Relaxed structures from a DFT study of Ru (Fm-3m); in tension along [110]

They can include metastable forms, forms that only their symmetry keeps from distorting, and reference structures, such as a clean host or a free molecule. Many lattices were held, and may come from another functional.

The crystal (Ru), relaxed in r2SCAN with its tensile strain held at 1% and its other strains free:
{"group": "Immm", "cell": {"a": 2.676, "b": 2.703, "c": 3.766}, "sites": [["Ru", "2a", 0, 0, 0]]}

The crystal (Ru), relaxed in r2SCAN with its tensile strain held at 2.5% and its other strains free:
{"group": "Immm", "cell": {"a": 2.676, "b": 2.743, "c": 3.739}, "sites": [["Ru", "2a", 0, 0, 0]]}

The crystal (Ru), relaxed in r2SCAN with its tensile strain held at 5% and its other strains free:
{"group": "Immm", "cell": {"a": 2.676, "b": 2.81, "c": 3.698}, "sites": [["Ru", "2a", 0, 0, 0]]}

The crystal (Ru), relaxed in r2SCAN with its tensile strain held at 7.5% and its other strains free:
{"group": "Immm", "cell": {"a": 2.673, "b": 2.877, "c": 3.663}, "sites": [["Ru", "2a", 0, 0, 0]]}

The crystal (Ru), relaxed in r2SCAN with its tensile strain held at 10% and its other strains free:
{"group": "Immm", "cell": {"a": 2.67, "b": 2.944, "c": 3.625}, "sites": [["Ru", "2a", 0, 0, 0]]}

The crystal (Ru), relaxed in r2SCAN with its tensile strain held at 12.5% and its other strains free:
{"group": "Immm", "cell": {"a": 2.666, "b": 3.011, "c": 3.589}, "sites": [["Ru", "2a", 0, 0, 0]]}

The crystal (Ru), relaxed in r2SCAN with its tensile strain held at 17.5% and its other strains free:
{"group": "Immm", "cell": {"a": 2.662, "b": 3.145, "c": 3.484}, "sites": [["Ru", "2a", 0, 0, 0]]}

The crystal (Ru), relaxed in r2SCAN with its tensile strain held at 15% and its other strains free:
{"group": "Immm", "cell": {"a": 2.664, "b": 3.078, "c": 3.541}, "sites": [["Ru", "2a", 0, 0, 0]]}

The crystal (Ru), relaxed in PBEsol with its tensile strain held at 1% and its other strains free:
{"group": "Immm", "cell": {"a": 2.665, "b": 2.692, "c": 3.75}, "sites": [["Ru", "2a", 0, 0, 0]]}

The crystal (Ru), relaxed in PBEsol with its tensile strain held at 2.5% and its other strains free:
{"group": "Immm", "cell": {"a": 2.666, "b": 2.732, "c": 3.722}, "sites": [["Ru", "2a", 0, 0, 0]]}

The crystal (Ru), relaxed in PBEsol with its tensile strain held at 5% and its other strains free:
{"group": "Immm", "cell": {"a": 2.664, "b": 2.798, "c": 3.683}, "sites": [["Ru", "2a", 0, 0, 0]]}

The crystal (Ru), relaxed in PBEsol with its tensile strain held at 7.5% and its other strains free:
{"group": "Immm", "cell": {"a": 2.66, "b": 2.865, "c": 3.649}, "sites": [["Ru", "2a", 0, 0, 0]]}

The crystal (Ru), relaxed in PBEsol with its tensile strain held at 10% and its other strains free:
{"group": "Immm", "cell": {"a": 2.658, "b": 2.932, "c": 3.611}, "sites": [["Ru", "2a", 0, 0, 0]]}

The crystal (Ru), relaxed in PBEsol with its tensile strain held at 12.5% and its other strains free:
{"group": "Immm", "cell": {"a": 2.654, "b": 2.998, "c": 3.574}, "sites": [["Ru", "2a", 0, 0, 0]]}

The crystal (Ru), relaxed in PBEsol with its tensile strain held at 17.5% and its other strains free:
{"group": "Immm", "cell": {"a": 2.65, "b": 3.132, "c": 3.469}, "sites": [["Ru", "2a", 0, 0, 0]]}

The crystal (Ru), relaxed in PBEsol with its tensile strain held at 16.25% and its other strains free:
{"group": "Immm", "cell": {"a": 2.65, "b": 3.098, "c": 3.502}, "sites": [["Ru", "2a", 0, 0, 0]]}

The crystal (Ru), relaxed in PBEsol with its tensile strain held at 15% and its other strains free:
{"group": "Immm", "cell": {"a": 2.652, "b": 3.065, "c": 3.526}, "sites": [["Ru", "2a", 0, 0, 0]]}

The crystal (Ru), relaxed in RPBE with its tensile strain held at 1% and its other strains free:
{"group": "Immm", "cell": {"a": 2.707, "b": 2.735, "c": 3.811}, "sites": [["Ru", "2a", 0, 0, 0]]}

The crystal (Ru), relaxed in RPBE with its tensile strain held at 2.5% and its other strains free:
{"group": "Immm", "cell": {"a": 2.708, "b": 2.775, "c": 3.783}, "sites": [["Ru", "2a", 0, 0, 0]]}

The crystal (Ru), relaxed in RPBE with its tensile strain held at 5% and its other strains free:
{"group": "Immm", "cell": {"a": 2.707, "b": 2.843, "c": 3.744}, "sites": [["Ru", "2a", 0, 0, 0]]}

The crystal (Ru), relaxed in RPBE with its tensile strain held at 7.5% and its other strains free:
{"group": "Immm", "cell": {"a": 2.704, "b": 2.911, "c": 3.709}, "sites": [["Ru", "2a", 0, 0, 0]]}

The crystal (Ru), relaxed in RPBE with its tensile strain held at 10% and its other strains free:
{"group": "Immm", "cell": {"a": 2.701, "b": 2.978, "c": 3.672}, "sites": [["Ru", "2a", 0, 0, 0]]}

The crystal (Ru), relaxed in RPBE with its tensile strain held at 12.5% and its other strains free:
{"group": "Immm", "cell": {"a": 2.697, "b": 3.046, "c": 3.635}, "sites": [["Ru", "2a", 0, 0, 0]]}

The crystal (Ru), relaxed in RPBE with its tensile strain held at 17.5% and its other strains free:
{"group": "Immm", "cell": {"a": 2.693, "b": 3.181, "c": 3.531}, "sites": [["Ru", "2a", 0, 0, 0]]}

The crystal (Ru), relaxed in RPBE with its tensile strain held at 16.25% and its other strains free:
{"group": "Immm", "cell": {"a": 2.693, "b": 3.147, "c": 3.564}, "sites": [["Ru", "2a", 0, 0, 0]]}

The crystal (Ru), relaxed in RPBE with its tensile strain held at 15% and its other strains free:
{"group": "Immm", "cell": {"a": 2.695, "b": 3.114, "c": 3.588}, "sites": [["Ru", "2a", 0, 0, 0]]}
